First-principles data

1. zinc oxide, V(Zn)–Sn(Zn) center, charge +2, spin 1, about Cs symmetry, nucleus: Zn with 4 O at 1.94 to 2.01 Å, 2.01 Å from the atom with the most spin, mean of 2 alike: r2SCAN on HSE06 geometries ⁶⁷Zn quadrupolar coupling constant CQ 15.0 MHz, N↑ − N↓ in the atom's Voronoi cell 0.015 electrons